YbBi2O4Cl [P4/mmm], at 300 K
functional: DFT (r2SCAN)
median free path (heat carriers): 26 nm
median speed (heat carriers): 2.1 km/s
median lifetime (heat carriers): 12 ps